We ran rev-vdW-DF2//r2SCAN+rVV10 on the reaction [C5H7O2]* + Mo(NtBu)2(NMe2)2 → NMe2* + [C5H7O2]Mo(NtBu)2(NMe2)* (Mo(NtBu)2(NMe2)2 = bis(tert-butylimido)bis(dimethylamido)molybdenum) at a full inhibitor layer of acetylacetone (enol) (bound by Hacac → C5H7O2* + ½ H2; 3.3 per nm²), less one molecule per cell, on bare (110) face of molybdenum (1.54 nm² cell) (remark: not checked against measurements) and found that its ΔE_r for forming the adsorbed products from the non-interacting reactants is 0.46 eV.

We ran RPBE//rev-vdW-DF2 on Ru(PF2)2(PF3)(ads) → Ru(PF2)(PF3)(ads) + PF2(ads) on Ru(0001) (remark: this method puts whole depositions too far uphill; a ligand is bound by another atom than usual) and found that its ΔE of reaction with adsorbates at infinite separation is 0.12 eV.

We ran optB88-vdW//r2SCAN+rVV10 on the reaction Hf(OtBu)4 → C16H35HfO4* + H* (by C-H scission; Hf(OtBu)4 = tetrakis(tert-butoxo)hafnium) on bare W(110) (1.48 nm² cell) (remark: not checked against measurements) and found that its ΔE_r for forming the adsorbed products from the non-interacting reactants is -3.38 eV.

We ran rev-vdW-DF2 on HCOO(ads) → CO2(ads) + H(ads) on the Rh(211) surface (remark: not checked against measurements) and found that its ΔE of reaction with adsorbates at infinite separation is 0.03 eV.

When the reaction O-H* + MoO2Cl2 → O-MoO2Cl* + HCl at a full inhibitor layer of trimethoxy(propyl)silane (bound by Si(nPr)(OMe)3 + H* → SiC5H13O2* + CH4O; 2.5 per nm²) on amorphous HfO2 with 6.7 OH per 100 Å² of surface (1.19 nm² cell) is calculated with r2SCAN+rVV10 (remark: not checked against measurements; one patch of a glass that a learned potential made; other bonds change too), the ΔE, separated reactants → separated products is -0.14 eV.

When the reaction O-H* + Ru(EtCp)2 → O-Ru(EtCp)* + EtCpH (Ru(EtCp)2 = bis(ethylcyclopentadienyl)ruthenium) at a full inhibitor layer of butanethiol (bound by BuSH + OH* → C4H9S* + H2O; 3.1 per nm²) on amorphous Ta2O5 with 4.7 OH per 100 Å² of surface (1.27 nm² cell) is calculated with ωB97M-V//r2SCAN+rVV10 (remark: not checked against measurements; one patch of a glass that a learned potential made; the slab has a lower form), the ΔE_r for forming the adsorbed products from the non-interacting reactants is 0.69 eV.

When the reaction SiHCl3 → SiHCl2* + Cl* (opening one of the surface's Si-O bonds) on a-SiO2 in the dried state (surface concentration of free OH: 1.4/nm²) with Si sites that are strained and exposed (1.45 nm² cell) is calculated with r2SCAN+rVV10 (remark: not checked against measurements; one patch of a glass that a learned potential made; the slab has a lower form), the ΔE_r for forming the adsorbed products from the non-interacting reactants, with the surface annealed is -1.43 eV.

When the reaction CH2CH(CH2)OH* → CH2C(CH2)OH* + H* on Ir(111) is calculated with RPBE//rev-vdW-DF2 (remark: not checked against measurements), the ΔE of reaction with adsorbates at infinite separation is -0.24 eV.

When the reaction C2* → 2 C* on Al/Sc-terminated Al3Sc(111) precovered with 13.8 Al per nm² (1.16 nm² cell) is calculated with r2SCAN+rVV10//rev-vdW-DF2 (remark: not checked against measurements), the ΔE of reaction with adsorbates at infinite separation is -1.22 eV.

When the reaction TaNF2* → TaNF* + F* on N-terminated ε-TaN(10-11) is calculated with rev-vdW-DF2 (remark: this method puts whole depositions too far uphill), the ΔE of reaction with adsorbates at infinite separation is -0.10 eV.

We ran rev-vdW-DF2 on r2SCAN+rVV10 geometries on the reaction Zr-O + H2O → Zr-OH + H-O of one molecule with one Zr-O bond in amorphous ZrSiO4 network (lowest found in a search over such bonds) (remark: the same calculation in r2SCAN+rVV10 missed its lab check on reaction energies; a learned potential made the glass; the search is unsure in glasses with a metal; the attacked bond doesn't fully break) and found that its reaction energy relative to the gas-phase molecule and the pristine glass (negative = exothermic) is -1.31 eV.

When the reaction CHCHCHCHCH* → CHCHCHCCH* + H* on Si-terminated TaSi2(10-12) is calculated with rev-vdW-DF2 (remark: not checked against measurements), the ΔE of reaction with adsorbates at infinite separation is -0.04 eV.

When the reaction In(CH3)3(g) → In(CH3)2* + CH3* (dissociative adsorption; In(CH3)2 goes to the As atom and CH3 to the Ga atom) at two top atoms that surface each other across a trough (bare Ga and bare As) on unpassivated clean GaAs(110) surface (1.35 nm² cell) is calculated with rev-vdW-DF2//r2SCAN+rVV10 (remark: not checked against measurements), the reaction energy relative to the separated reactants is -1.19 eV.

When the reaction [C4H9S]* + Ru(EtCp)2 → EtCp* + [C4H9S]Ru(EtCp)* (Ru(EtCp)2 = bis(ethylcyclopentadienyl)ruthenium) at a full inhibitor layer of butanethiol (bound by BuSH + OH* → C4H9S* + H2O; 3.0 per nm²), less one molecule per cell, on hydroxylated m-ZrO2(-111), bridging OH coverage 4.5 nm⁻² (1.33 nm² cell) is calculated with rev-vdW-DF2//r2SCAN+rVV10 (remark: not checked against measurements), the ΔE_r for forming the adsorbed products from the non-interacting reactants is 0.77 eV.

We ran RPBE//rev-vdW-DF2 on the reaction SiHCl3(a) → SiHCl2(a) + Cl(a) on PtSi(011), Si termination, b < a < c axis convention (remark: not checked against measurements) and found that its ΔE of reaction with adsorbates at infinite separation is -1.29 eV.

When the reaction Si-O + HBr → Si-Br + H-O of one molecule with one Si-O bond in PSG with a 1:8 P:Si atomic ratio (modeled as Si32P4O74) (at one 1.63 Å bond picked for a low product, with the attacked Si bonded to 4 O, and the leaving O to 2 Si at an angle of 137° to the bond) is calculated with r2SCAN on r2SCAN+rVV10 geometries (remark: the same calculation in r2SCAN+rVV10 missed its lab check on reaction energies; the glass is a bond-switching model), the reaction energy relative to the gas-phase molecule and the pristine glass (negative = exothermic) is 0.13 eV.

We ran optB88-vdW//rev-vdW-DF2 on the splitting of adsorbed cyclo[CH(SiCl3)CHCHCHCH] into surface-bound Cp and SiCl3 fragments on the RhSi(011) slab terminated by silicon (MnP-type phase, cell edges b < a < c) (remark: not checked against measurements) and found that its ΔE of reaction with adsorbates at infinite separation is -0.31 eV.

When SiBr2N(CH3)2* dissociation to N(CH3)2* and SiBr2* on the Si termination of ZrSi2(021) (c < a < b setting) is calculated with optB88-vdW//rev-vdW-DF2 (remark: not checked against measurements), the ΔE of reaction with adsorbates at infinite separation is -0.50 eV.

When CH2C(O)CH2O(ads) → CH2C(CH2)O(ads) + O(ads) on the Cu(111) surface is calculated with optB88-vdW//rev-vdW-DF2 (remark: not checked against measurements), the ΔE of reaction with adsorbates at infinite separation is 0.29 eV.

We ran ωB97M-V//r2SCAN+rVV10 on the etch step *YF3 + HCl(g) → *YF3-Cl + H (on 1 O) (HCl splitting its H-Cl bond) on F-covered bixbyite Y2O3(111) with 9.3 F atoms per nm² (1.94 nm² cell) (remark: not checked against measurements; the surface has many forms, and lower ones may exist) and found that its reaction energy from the separated reactants to the product is -1.63 eV.

When the reaction Cl* + H* → HCl(g) (recombinative desorption) at neighbouring atoms of two dimers in one row (Si-Cl and Si-H) on otherwise clean Si(001)-2×1 with one Sn atom as the first atom's dimer partner (2.36 nm² cell) is calculated with RPBE//r2SCAN+rVV10 (remark: not checked against measurements), the reaction energy including product desorption is 2.12 eV.

When the etch step (*Si)2(*SiH)SiH + I(g) → (*Si)2(*SiH)Si• + HI(g) (I• taking H) on hydrogen-passivated Si(100)-2×1 surface with one hydrogen atom on each dimer atom (1.18 nm² cell) is calculated with RPBE//r2SCAN+rVV10 (remark: not checked against measurements; without the halogen atom's spin-orbit coupling), the E(separated products) − E(separated reactants) is 0.03 eV.

We ran RPBE//rev-vdW-DF2 on the reaction Al(CH3CH(CH2)CH3)3* + TiCpCl3* → Al(CH3CH(CH2)CH3)3Cl* + TiCpCl2* on Al-terminated Al3Ti(110) (remark: this method puts whole depositions too far uphill) and found that its ΔE of reaction with adsorbates at infinite separation is -0.74 eV.

We ran ωB97M-V//r2SCAN+rVV10 on the reaction Ge-H* + BCl3 → Ge-Cl* + BHCl2 on H-passivated Ge(100)-2×1 with each dimer atom bonded to one H (1.28 nm² cell) (remark: not checked against measurements) and found that its ΔE_r for forming the adsorbed products from the non-interacting reactants is -0.44 eV, its ΔE, separated reactants → separated products is -0.09 eV and its by-product desorption energy is 0.36 eV.

When the reaction [C2H3O2]* + RuCpEt(CO)2 → [C2H3O2]Ru(C5H5)Et(CO)* + CO (RuCpEt(CO)2 = dicarbonyl(cyclopentadienyl)(ethyl)ruthenium) at a full inhibitor layer of acetic acid (bound by AcOH + NH2* → C2H3O2* + NH3; 4.3 per nm²), less one molecule per cell, on NH2/NH-terminated amorphous Si3N4 (4.3 NH2/nm², 4.3 NH/nm²) (1.16 nm² cell) is calculated with rev-vdW-DF2//r2SCAN+rVV10 (remark: not checked against measurements; its edge-sharing tetrahedra may be unusually reactive; one patch of a glass that a learned potential made; the slab has a lower form), the ΔE_r for forming the adsorbed products from the non-interacting reactants is 1.17 eV and the ΔE, separated reactants → separated products is 1.40 eV.

When the reaction IrCl2* → IrCl* + Cl* on Si-terminated IrSi(011) (axes b < a < c) is calculated with RPBE//rev-vdW-DF2 (remark: this method puts whole depositions too far uphill), the ΔE of reaction with adsorbates at infinite separation is -0.64 eV.

We ran optB88-vdW//rev-vdW-DF2 on the reaction HCHO* → CH2* + O* on Si-terminated CoSi2(111) precovered with 16.1 Si per nm² (1.12 nm² cell) (remark: not checked against measurements) and found that its ΔE of reaction with adsorbates at infinite separation is 0.24 eV.

We ran r2SCAN+rVV10//rev-vdW-DF2 on the reaction Ni(tmeda)* → Ni(CH3N(CH3)CH2CHN(CH3)CH3)* + H* on Si-terminated NiSi2(111) (tmeda: tetramethylethylenediamine) (remark: this method puts whole depositions too far uphill) and found that its ΔE of reaction with adsorbates at infinite separation is 0.03 eV.

We ran r2SCAN on r2SCAN+rVV10 geometries on the reaction Si-C + HF → Si-F + H-C of one molecule with one Si-C bond in amorphous SiC:H with a hydrogen content of 42 at.% (simulation cell Si40C44H60) (lowest found in a search over such bonds) (remark: the same calculation in r2SCAN+rVV10 missed its lab check on reaction energies; the glass is a bond-switching model) and found that its reaction energy relative to the gas-phase molecule and the pristine glass (negative = exothermic) is -2.03 eV.

When the reaction Si-O + HCl → Si-Cl + H-O of one molecule with one Si-O bond in amorphous Si2N2O network (lowest found in a search over such bonds) is calculated with rev-vdW-DF2 on r2SCAN+rVV10 geometries (remark: the same calculation in r2SCAN+rVV10 missed its lab check on reaction energies; a learned potential made the glass; the attacked bond doesn't fully break), the reaction energy relative to the gas-phase molecule and the pristine glass (negative = exothermic) is -0.24 eV.

We ran RPBE//rev-vdW-DF2 on the reaction SiH3Cl* → SiH2Cl* + H* on Mo/Si-terminated tetragonal MoSi2(110) (remark: not checked against measurements) and found that its ΔE of reaction with adsorbates at infinite separation is 0.02 eV.

When decomposition of adsorbed Hf(NH)I2 to adsorbed HfI2 and adsorbed NH on Hf/N-terminated HfN(100) is calculated with optB88-vdW//rev-vdW-DF2 (remark: this method puts whole depositions too far uphill; the program warned about an electronic state), the ΔE of reaction with adsorbates at infinite separation is 1.53 eV.